Simulation summary

tetragonal perovskite BTO, Au substitutional on Ba by DFT-r2SCAN (remark: the perfect host is probably unstable at 0 K; this charge state isn't settled) -> net atomic charge of Au from Bader analysis, defect charge state +3 1.15 e
tetragonal Al2SbAs (space group P-4m2, No. 115), Au interstitial, an ordered alloy by r2SCAN+rVV10 -> net atomic charge of Au from Bader analysis, defect charge state +1 -0.93 e, net atomic charge of Au from Bader analysis, defect charge state -1 -1.38 e
galena (lead(II) sulfide), Au interstitial by r2SCAN+rVV10 -> net atomic charge of Au from Bader analysis, defect charge state +1 -0.03 e
rhombohedral yttrium oxyfluoride, Au interstitial by DFT-r2SCAN (remark: the guest may have taken a host atom's site) -> net atomic charge of Au from Bader analysis, defect charge state -1 -0.61 e
rhombohedral bismuth telluride, Au substitutional on Bi by r2SCAN+rVV10 (remark: this charge state isn't settled) -> net atomic charge of Au from Bader analysis, defect charge state +2 -0.17 e, net atomic charge of Au from Bader analysis, defect charge state 0 -0.16 e, net atomic charge of Au from Bader analysis, defect charge state -2 -0.26 e
cubic scandia, Au interstitial by DFT-r2SCAN -> net atomic charge of Au from Bader analysis, defect charge state +5 1.46 e, net atomic charge of Au from Bader analysis, defect charge state +4 1.21 e, net atomic charge of Au from Bader analysis, defect charge state +2 0.66 e, net atomic charge of Au from Bader analysis, defect charge state +1 0.35 e, net atomic charge of Au from Bader analysis, defect charge state -1 -0.57 e